orthorhombic Ba2MgNpS5 (Cmc21, #36) by r2SCAN+rVV10 => electron density of states mass 11 m_e, effective density of conduction states at 300 K 9.2e+20 per cm³, distance to the next conduction band of its spin 0.00 eV, hole mass 6.6 m_e, hole density of states mass 7.0 m_e, effective density of valence states at 300 K 4.6e+20 per cm³
Sm3Ga5O12 (Ia-3d) by DFT (r2SCAN) (remark: 4f levels left out) => gap slope with pressure 35.7 meV/GPa, calculated gap slope with log volume -6.23 eV, calculated least direct gap slope with log volume -6.23 eV, hydrostatic bulk modulus 174 GPa; vs experiment: bulk modulus 169.27 GPa (garnet, cubic, 293 K, adiabatic, from single-crystal elastic constants, ultrasonic pulse)
hexagonal Ti2PdC (P63/mmc, #194) by DFT (r2SCAN) => interband ε2 (3 eV) 19, interband ε2 (5 eV) 13
CsRb2InSb2 (Ibam) by r2SCAN+rVV10 => energy above hull 24 meV/atom, cohesive energy 2.34 eV/atom, density 4.13 g/cm³, formation energy with spin-orbit coupling -0.565 eV/atom